Simulation summary

According to r2SCAN+D3(BJ)+SOC, triclinic Cu2InAlS3Se [P1] has an E_f of -0.79 eV atom⁻¹.

According to AM05, CuRh2Pt [I4/mmm] has an E_f of 0.00 eV atom⁻¹.

According to hybrid DFT (HSE06), tetragonal barium hafnium nitride (BaHfN2) [I-42d] has an E_f of -1.33 eV atom⁻¹.

At the hybrid DFT (HSE06) level, tetragonal intermetallic Ti2Ni2InBi [I-42d] shows an E_f of -0.39 eV atom⁻¹.

At the DFT (PBEsol) level, HgZn3Se2Te2 [P3m1] shows an E_f of -0.39 eV atom⁻¹.

At the BEEF-vdW level, rhombohedral potassium yttrium indium chloride (KYIn2Cl6) [R3] shows an E_f of -1.86 eV atom⁻¹.

According to PET-MAD-S 1.6 (machine-learned potential), orthorhombic intermetallic Ti2PtAl5 [Cmmm] has an E_f of -0.67 eV atom⁻¹.

According to DFT (LDA), trigonal intermetallic NiRu3Cu8 [P-3m1] (remark: doubtful: it includes the strain energy of another functional's geometry) has an E_f of 0.16 eV atom⁻¹.

At the AM05 level, Fe2Ga2Ge [P-3m1] (remark: not the ground state) shows an E_f of -0.18 eV atom⁻¹.

At the DFT (r2SCAN) level, Mg4AuTl [I422] shows an E_f of -0.16 eV atom⁻¹.

According to r2SCAN+SOC, trigonal InB5Sb6 [P3m1] has an E_f of 0.35 eV atom⁻¹.

According to DFT (LDA), BaMgAuGa2 [Imm2] has an E_f of -0.55 eV atom⁻¹.